{"formula": "monoclinic Hf0.5Zr0.5O2 of space group P21/c doped with La (3.12% of cation sites) and Gd (3.12% of cation sites), compensated by vacancies on 1.56% of O sites", "case": "zero stress, one Hf15Zr15LaGdO63 special quasirandom structure (SQS)", "xc": "r²SCAN+rVV10", "remark": "not checked against measurements", "bulk modulus (Voigt–Reuss–Hill average) [GPa]": 165, "Hill-averaged shear modulus [GPa]": 91}
{"formula": "polar orthorhombic (Pca21) Hf0.75Zr0.25O2 with Sr on 6.25% of the cation sites and compensating vacancies on 3.12% of the O sites", "case": "zero stress, one Hf23Zr7Sr2O62 special quasirandom structure (SQS)", "xc": "HSE06", "remark": "not checked against measurements", "bulk modulus (Voigt–Reuss–Hill average) [GPa]": 196, "Hill-averaged shear modulus [GPa]": 99}
{"formula": "tetragonal (P42/nmc) Hf0.5Zr0.5O2 with N on 9.38% of the anion sites and compensating vacancies on 4.69% of the O sites", "case": "stress-free, one quasi-random Hf16Zr16O55N6 cell", "xc": "r²SCAN+rVV10", "remark": "not checked against measurements", "bulk modulus (Voigt–Reuss–Hill average) [GPa]": 201, "Hill-averaged shear modulus [GPa]": 78}
{"formula": "m-phase ZrO2 (P21/c) containing gadolinium at 6.25% and niobium at 6.25% of all cations", "case": "zero stress, one Zr28Gd2Nb2O64 special quasirandom structure (SQS)", "xc": "r²SCAN+rVV10", "remark": "not checked against measurements", "bulk modulus (Voigt–Reuss–Hill average) [GPa]": 157, "Hill-averaged shear modulus [GPa]": 89}
{"formula": "HfO2 in the tetragonal P42/nmc structure with Lu replacing 18.8% of the cations, charge-balanced by vacancies on 4.69% of the O sites", "case": "zero stress, one Hf26Lu6O61 special quasirandom structure (SQS)", "xc": "r²SCAN+rVV10", "remark": "not checked against measurements; the tetragonal cell is distorted, and is tetragonal only on average; nearer to cubic than to tetragonal", "bulk modulus (Voigt–Reuss–Hill average) [GPa]": 216, "Hill-averaged shear modulus [GPa]": 84}
{"formula": "polar orthorhombic (Pca21) Hf0.5Zr0.5O2 with Cd on 3.12% of the cation sites and compensating vacancies on 1.56% of the O sites", "case": "zero stress, one Zr16Hf15CdO63 special quasirandom structure (SQS)", "xc": "r²SCAN+rVV10", "remark": "not checked against measurements", "bulk modulus (Voigt–Reuss–Hill average) [GPa]": 216, "Hill-averaged shear modulus [GPa]": 107}
{"formula": "polar orthorhombic ZrO2 (space group Pca2_1) with 3.12% of the cations replaced by Lu and 3.12% by Nb", "case": "zero stress, one Zr30LuNbO64 special quasirandom structure (SQS)", "xc": "LDA", "remark": "not checked against measurements", "bulk modulus (Voigt–Reuss–Hill average) [GPa]": 222, "Hill-averaged shear modulus [GPa]": 109}
{"formula": "polar orthorhombic (Pca21) Hf0.5Zr0.5O2 with Si on 9.38% of the cation sites", "case": "stress-free, one quasi-random Zr15Hf14Si3O64 cell", "xc": "r²SCAN+rVV10", "remark": "not checked against measurements; uncertain, as one strain is very soft", "bulk modulus (Voigt–Reuss–Hill average) [GPa]": 181, "Hill-averaged shear modulus [GPa]": 80}
{"formula": "polar orthorhombic (Pca21) ZrO2 with Fe on 12.5% of the cation sites and compensating vacancies on 3.12% of the O sites", "case": "zero stress, one Zr28Fe4O62 special quasirandom structure (SQS)", "xc": "LDA", "remark": "not checked against measurements; the gap is narrow, which makes responses unsure", "bulk modulus (Voigt–Reuss–Hill average) [GPa]": 187, "Hill-averaged shear modulus [GPa]": 80}
{"formula": "m-phase Hf0.5Zr0.5O2 (P21/c) containing yttrium at 6.25% and tantalum at 6.25% of all cations", "case": "zero stress, one Hf14Zr14Y2Ta2O64 special quasirandom structure (SQS)", "xc": "r²SCAN+rVV10", "remark": "not checked against measurements", "bulk modulus (Voigt–Reuss–Hill average) [GPa]": 173, "Hill-averaged shear modulus [GPa]": 95}
{"formula": "t-phase ZrO2 (P42/nmc) doped with 12.5% Nb (cation-site basis) and 6.25% N (anion-site basis)", "case": "zero stress, one Zr28Nb4O60N4 special quasirandom structure (SQS)", "xc": "r²SCAN+rVV10", "remark": "not checked against measurements", "bulk modulus (Voigt–Reuss–Hill average) [GPa]": 185, "Hill-averaged shear modulus [GPa]": 60}
{"formula": "Al,Ga-codoped polar orthorhombic (Pca2_1) ZrO2 with Al on 6.25% and Ga on 6.25% of the cation sites and compensating vacancies on 3.12% of the O sites", "case": "zero stress, one Zr28Al2Ga2O62 special quasirandom structure (SQS)", "xc": "r2SCAN", "remark": "not checked against measurements; the polar phase is strongly distorted", "bulk modulus (Voigt–Reuss–Hill average) [GPa]": 178, "Hill-averaged shear modulus [GPa]": 73}
{"formula": "monoclinic P21/c Hf0.25Zr0.75O2 doped with 3.12% Ce on the cation sites", "case": "zero stress, one Zr24Hf7CeO64 special quasirandom structure (SQS)", "xc": "r²SCAN+rVV10", "remark": "not checked against measurements", "bulk modulus (Voigt–Reuss–Hill average) [GPa]": 168, "Hill-averaged shear modulus [GPa]": 93}
{"formula": "polar orthorhombic HfO2 (space group Pca2_1) with 6.25% of the cations replaced by Y and 6.25% by Ta", "case": "zero stress, one Hf28Y2Ta2O64 special quasirandom structure (SQS)", "xc": "PBEsol", "remark": "not checked against measurements", "bulk modulus (Voigt–Reuss–Hill average) [GPa]": 215, "Hill-averaged shear modulus [GPa]": 110}
{"formula": "ZrO2 in the polar orthorhombic phase (space group Pca2_1, No. 29) with uncompensated V_O on 1.56% of O sites", "case": "σ = 0, Zr32O63 supercell", "xc": "r²SCAN+rVV10", "remark": "not checked against measurements", "bulk modulus (Voigt–Reuss–Hill average) [GPa]": 207, "Hill-averaged shear modulus [GPa]": 108}
{"formula": "yttrium-substituted HfO2 in the ferroelectric o-phase (Pca21) with a cation doping level of 12.5%, a compensating vacancy concentration of 3.12% of O sites and sequential dopant filling of adjacent (001) cation layers", "case": "σ = 0, Hf28Y4O62 supercell", "xc": "r2SCAN", "remark": "not checked against measurements; a more distorted form of the stress-free polar phase is lower", "bulk modulus (Voigt–Reuss–Hill average) [GPa]": 210, "Hill-averaged shear modulus [GPa]": 102}
{"formula": "polar orthorhombic (Pca21) Hf0.5Zr0.5O2 with Pb on 3.12% of the cation sites and compensating vacancies on 1.56% of the O sites", "case": "stress-free, one quasi-random Zr16Hf15PbO63 cell", "xc": "LDA", "remark": "not checked against measurements", "bulk modulus (Voigt–Reuss–Hill average) [GPa]": 215, "Hill-averaged shear modulus [GPa]": 108}
{"formula": "Hf0.5Zr0.5O2:C (Pca2₁, C on 12.5% of cation sites)", "case": "zero stress, one Hf14Zr14C4O64 special quasirandom structure (SQS)", "xc": "HSE06", "remark": "not checked against measurements; uncertain, as one strain is very soft", "bulk modulus (Voigt–Reuss–Hill average) [GPa]": 160, "Hill-averaged shear modulus [GPa]": 74}
{"formula": "polar orthorhombic (Pca21) Hf0.5Zr0.5O2 with Sr on 6.25% of the cation sites and compensating vacancies on 3.12% of the O sites", "case": "zero stress, one Hf15Zr15Sr2O62 special quasirandom structure (SQS)", "xc": "HSE06", "remark": "not checked against measurements", "bulk modulus (Voigt–Reuss–Hill average) [GPa]": 193, "Hill-averaged shear modulus [GPa]": 96}
{"formula": "tetragonal (P42/nmc) ZrO2 with In on 12.5% of the cation sites and Nb on 12.5% of the cation sites", "case": "stress-free, one quasi-random Zr24In4Nb4O64 cell", "xc": "r²SCAN+rVV10", "remark": "not checked against measurements", "bulk modulus (Voigt–Reuss–Hill average) [GPa]": 169, "Hill-averaged shear modulus [GPa]": 55}
{"formula": "polar orthorhombic ZrO2 (space group Pca2_1) with 6.25% of the cations replaced by Lu and 6.25% by Ta", "case": "zero stress, one Zr28Lu2Ta2O64 special quasirandom structure (SQS)", "xc": "PBEsol", "remark": "not checked against measurements", "bulk modulus (Voigt–Reuss–Hill average) [GPa]": 205, "Hill-averaged shear modulus [GPa]": 102}
{"formula": "polar orthorhombic Hf0.5Zr0.5O2 (space group Pca2_1) with 12.5% of the cations replaced by Y and 12.5% by Ta", "case": "zero stress, one Hf12Zr12Y4Ta4O64 special quasirandom structure (SQS)", "xc": "LDA", "remark": "not checked against measurements", "bulk modulus (Voigt–Reuss–Hill average) [GPa]": 220, "Hill-averaged shear modulus [GPa]": 109}
{"formula": "Sn-doped polar orthorhombic (Pca2_1) HfO2 with Sn on 6.25% of the cation sites and uncompensated vacancies on 1.56% of the O sites", "case": "zero stress, one Hf30Sn2O63 special quasirandom structure (SQS)", "xc": "LDA", "remark": "not checked against measurements", "bulk modulus (Voigt–Reuss–Hill average) [GPa]": 218, "Hill-averaged shear modulus [GPa]": 112}
{"formula": "polar orthorhombic (Pca21) HfO2 with Ca on 6.25% of the cation sites and compensating vacancies on 3.12% of the O sites", "case": "zero stress, one Hf30Ca2O62 special quasirandom structure (SQS)", "xc": "PBEsol", "remark": "not checked against measurements", "bulk modulus (Voigt–Reuss–Hill average) [GPa]": 206, "Hill-averaged shear modulus [GPa]": 99}
{"formula": "Ga,Sc-codoped polar orthorhombic (Pca2_1) ZrO2 with Ga on 6.25% and Sc on 6.25% of the cation sites and compensating vacancies on 3.12% of the O sites", "case": "zero stress, one Zr28Ga2Sc2O62 special quasirandom structure (SQS)", "xc": "HSE06", "remark": "not checked against measurements; the polar phase is strongly distorted; uncertain, as one strain is very soft", "bulk modulus (Voigt–Reuss–Hill average) [GPa]": 187, "Hill-averaged shear modulus [GPa]": 75}
{"formula": "polar orthorhombic (Pca21) Hf0.75Zr0.25O2 with La on 6.25% of the cation sites and compensating vacancies on 1.56% of the O sites", "case": "stress-free, one quasi-random Hf23Zr7La2O63 cell", "xc": "HSE06", "remark": "not checked against measurements", "bulk modulus (Voigt–Reuss–Hill average) [GPa]": 199, "Hill-averaged shear modulus [GPa]": 103}
{"formula": "polar orthorhombic ZrO2 (space group Pca2_1) with 12.5% of the cations replaced by La and 12.5% by Ta", "case": "zero stress, one Zr24La4Ta4O64 special quasirandom structure (SQS)", "xc": "r²SCAN+rVV10", "remark": "not checked against measurements; the polar phase is strongly distorted; uncertain, as one strain is very soft", "bulk modulus (Voigt–Reuss–Hill average) [GPa]": 148, "Hill-averaged shear modulus [GPa]": 49}
{"formula": "polar orthorhombic (Pca21) ZrO2 with Tm on 12.5% of the cation sites and compensating vacancies on 3.12% of the O sites", "case": "zero stress, one Zr28Tm4O62 special quasirandom structure (SQS)", "xc": "HSE06", "remark": "not checked against measurements; the polar phase is strongly distorted", "bulk modulus (Voigt–Reuss–Hill average) [GPa]": 196, "Hill-averaged shear modulus [GPa]": 85}
{"formula": "tetragonal (P42/nmc) HfO2 with Cr on 12.5% of the cation sites and compensating vacancies on 3.12% of the O sites", "case": "stress-free, one quasi-random Hf28Cr4O62 cell", "xc": "r²SCAN+rVV10", "remark": "not checked against measurements; the tetragonal cell is distorted, and is tetragonal only on average", "bulk modulus (Voigt–Reuss–Hill average) [GPa]": 214, "Hill-averaged shear modulus [GPa]": 90}
{"formula": "polar orthorhombic (Pca21) Hf0.5Zr0.5O2 with Mn on 3.12% of the cation sites and compensating vacancies on 1.56% of the O sites", "case": "stress-free, one quasi-random Zr16Hf15MnO63 cell", "xc": "LDA", "remark": "not checked against measurements", "bulk modulus (Voigt–Reuss–Hill average) [GPa]": 224, "Hill-averaged shear modulus [GPa]": 107}
{"formula": "P21/c monoclinic phase of Hf0.5Zr0.5O2 with Cd dopants at 6.25% of cation sites and charge-neutralizing O vacancies at 3.12% of sites", "case": "zero stress, one Hf15Zr15Cd2O62 special quasirandom structure (SQS)", "xc": "r²SCAN+rVV10", "remark": "not checked against measurements", "bulk modulus (Voigt–Reuss–Hill average) [GPa]": 181, "Hill-averaged shear modulus [GPa]": 90}
{"formula": "polar orthorhombic (Pca21) HfO2 with Sm on 6.25% of the cation sites and compensating vacancies on 1.56% of the O sites", "case": "zero stress, one Hf30Sm2O63 special quasirandom structure (SQS)", "xc": "r2SCAN", "remark": "not checked against measurements", "bulk modulus (Voigt–Reuss–Hill average) [GPa]": 208, "Hill-averaged shear modulus [GPa]": 106}